Computed values

| Crystal | Space group | Case | Method | Remark | Result | experiment |
|---|---|---|---|---|---|---|
| monoclinic Al2Ga3InAs6 | #5 | (100) facet, t_film = 12.1 Å | r²SCAN | - | surface energy σ 0.77 J/m² | - |
| trigonal Ga2Fe6B | #157 | Ge-on-Ga substitution (GeGa), substitution level 1/6 | HISS | - | DOS within ~0.4 eV of EF 0.206 states/eV per atom; degree of spin polarisation around EF -7.38 %; net spin magnetization integrated over the cell 47.99 Bohr magnetons; maximum local spin moment 3.039 Bohr magnetons | - |
| NiPd3 | - | thin film exposing the (0001) face, ≈9-Å-thick layer | SOGGA | - | magnetic moment per atom 0.45 μB per atom | - |
| CoIn6 | P4/mmm | Zn substituting for In (site 1 of 3), 1 in 24 | r²SCAN | - | cell parameter a 4.457 Å; unit cell dimension c 8.006 Å; ⟨dNN⟩ (dopant site, 12-fold coordination) 3.219 Å; ΔV_atom/V_atom -1.647 % | - |
| rhombohedral Al3Ga2PAs4 | #160 | (11-20) facet, t_film = 6.0 Å | SCAN+rVV10 | doubtful: it includes the strain energy of another functional's geometry | surface energy σ 0.98 J/m² | - |
| hexagonal InGdO3 | - | Pb-on-In substitution (PbIn), substitution level 1/6 | GGA-PBEsol | - | energy of substitution 2.18 eV | - |
| tetragonal Ir3Fe | #123 | Pb-on-Ir substitution (PbIr) (site 2 of 2), substitution level 1/24 | GGA-PBEsol | - | cell parameter a 3.797 Å; unit cell dimension c 3.782 Å; ⟨dNN⟩ (dopant site, 12-fold coordination) 2.765 Å; ΔV_atom/V_atom 1.997 % | - |
| Ta3WS6Te2 | P1 | neutral S vacancy (site 4 of 6), 24-atom cell, from the pure elements | HSE06+D3(BJ) | doubtful: it includes the strain energy of another functional's geometry | E_f 3.89 eV | - |
| tetragonal InY2LaO | #123 | neutral O monovacancy (VO), 30-atom supercell, referenced to the pure elements | GGA-PBEsol | - | E_f 6.67 eV | - |
| orthorhombic ordered TiCl1.5I1.5 | #38 | neutral antisite Cl on the I sublattice (ClI) (site 1 of 2), 32-atom supercell, referenced to the pure elements | rVV10 | - | E_f -0.84 eV | - |
| Ni2CuAl4 | R-3m | (11-20) surface, 4.1 Å film | r²SCAN | - | DOS within ~0.2 eV of EF 0.517 states/eV per atom | - |
| trigonal V2RuBaO8 | #164 | (10-10) facet, t_film = 9.5 Å | r²SCAN | - | magnetic moment per atom 0.17 μB per atom | - |
| tetragonal Mn3Nb2Ta | #123 | - | GGA-PBEsol | without LO-TO splitting | highest optical phonon frequency at Γ 301 cm⁻¹ | - |
| Ca3VN3 | Cmcm | Ti substituting for V, 1 in 4 | HISS | - | calculated widest band gap in the vicinity of the Fermi level 1.807 eV; calculated E_LUMO − E_HOMO 1.807 eV; net spin magnetization integrated over the cell 1 Bohr magnetons; maximum local spin moment 0.402 Bohr magnetons | - |
| rhombohedral Cu4Ag3 | #166 | - | MACE-MPA-0 (machine-learned potential) | - | G_Hill 33.21 GPa; Young's modulus (Voigt–Reuss–Hill average) 90.16 GPa; elastic stiffness c11 168.1 GPa; elastic stiffness c12 86.34 GPa; elastic stiffness c13 68.49 GPa; elastic stiffness c33 166.8 GPa | - |
| Mg2V3O8 | C2/m | (100) surface, 4.9 Å film | PBEsol+DMFT | - | calculated Eg 0.00 eV | - |
| Sr2CaAg2Al7 | C2/m | neutral Sr interstitial, 36-atom cell, from the pure elements | PBEsol+D3(BJ) | doubtful: it includes the strain energy of another functional's geometry | E_f 1.73 eV | - |
| triclinic Ga4In4Se7Te | #1 | neutral antisite Te on the In sublattice (TeIn) (site 4 of 4), periodic cell with 32 atoms | LDA | - | net spin magnetization integrated over the cell 1 Bohr magnetons; maximum local spin moment 0.416 Bohr magnetons | - |
| MoRh2 | Cmcm | neutral Mo vacancy, 36-atom cell, Rh-rich | r²SCAN+SOC | doubtful: it includes the strain energy of another functional's geometry | E_f 2.70 eV | - |
| orthorhombic Al2CuNi3 | #65 | neutral Al monovacancy (VAl), periodic cell with 36 atoms | GGA-PBEsol | - | DOS within ~0.4 eV of EF 0.532 states/eV per atom | - |
| Cr2FeGaN | P4/mmm | neutral Fe-on-Ga antisite, 30-atom cell, from the pure elements | HSE | doubtful: it includes the strain energy of another functional's geometry | E_f 0.72 eV | - |
| trigonal In3Ni2 | #164 | - | rev-vdW-DF2 | - | DOS within ~0.4 eV of EF 0.349 states/eV per atom | - |
| monoclinic Ga2PdY2 | #12 | Zn-on-Ga substitution (ZnGa) (4-fold site), x_Zn = 25% | r²SCAN | - | cell parameter a 10.67 Å; cell length b 4.293 Å; unit cell dimension c 10.51 Å; ⟨dNN⟩ (dopant site, 4-fold coordination) 2.635 Å; ΔV_atom/V_atom -0.298 % | - |
| orthorhombic Ag2K3F7 | #68 | Au-on-Ag substitution (AuAg), substitution level 1/4 | MS-PBEl | - | DOS within ~0.4 eV of EF 0.236 states/eV per atom | - |
| PdPt2Fe3 | - | thin film exposing the (101) face, film thickness ca. 10 Å, Miller indices {301} in the underlying tetragonal lattice, Mn substitution at the outermost Pt positions | HSE | - | calculated Eg 0.00 eV | - |
| LiCdBO3 | P-1 | (001) surface, 5.5 Å film | BEEF-vdW | doubtful: it includes the strain energy of another functional's geometry | surface energy σ 0.35 J/m² | - |
| TaNb5In2 | I4/mmm | - | vdW-DF-cx | - | DOS within ~0.4 eV of EF 0.673 states/eV per atom | - |
| cubic Mn2VAs | #225 | Ge-on-As substitution (Ge_As), substitution level 1/8 | HLE17 | - | DOS within ~0.4 eV of EF 0.514 states/eV per atom | - |
| hexagonal ZrBe2 | #191 | - | PET-OMAD-S (machine-learned potential) | - | average volume per atom 13.4 Å³/atom | - |
| monoclinic Ni6Ru2SiGe3 | #6 | - | PET-OMat-S (machine-learned potential) | - | average volume per atom 12.4 Å³/atom | - |
| C15 Cr2Nb | #227 | Si-on-Cr substitution (SiCr), substitution level 1/16 | OFR2 | doubtful: it includes the strain energy of another functional's geometry | energy of substitution -1.81 eV | - |
| C40 VSi2 | #181 | (11-20) facet, t_film = 9.8 Å | GGA-PBEsol | - | work function 4.36 eV | VSi2 (P6222): work function = 3.2 eV (298 K) |